{"formula": "baddeleyite-type HfO2", "case": "sulfur–strontium complex (S_O–Sr_Hf), charge +4, at a 3-fold site of O, C1 symmetry, atom: the defect's S, with 3 O, 3 Hf and 1 Sr as neighbours", "xc": "r2SCAN", "on-site force constant along the stiffest axis (all other atoms fixed) [eV/Å²]": 50.2, "intermediate principal value of the onsite force-constant tensor Φ_ii (all other atoms clamped) [eV/Å²]": 44.7, "smallest eigenvalue of the on-site force-constant matrix with all other atoms held fixed [eV/Å²]": 36.8}